Computed values

| formula | space group | theory | ρ [g/cc] | energy relative to the most stable decomposition products [meV atom⁻¹] | cohesive energy per atom [eV per atom] |
|---|---|---|---|---|---|
| tetragonal Au$_2$O$_4$Pb | I4$_1$/a | r2SCAN+rVV10 | 11.20 | -103 | 3.79 |